gas-phase ion-pair formation e⁻ + MoCl2(NCMe) → MoCl(NCMe)⁺ + Cl⁻ + e⁻, NCMe: acetonitrile by r²SCAN-D4//ωB97X-D3(BJ) (remark: not checked against measurements) → thermodynamic energy threshold E_thr at 0 K 7.66 eV
Ir(111) surface with a 1/4 ML (2×2) oxygen overlayer in fcc hollow sites, reacted trisilylamine (split into H4NSi3 (on Ir and O) and 5 × H (on Ir)), coverage 0.98 per nm² by r²SCAN on r²SCAN+rVV10 geometries (remark: other products may be lower) → work function (WF) of the surface with the adsorbed species 5.16 eV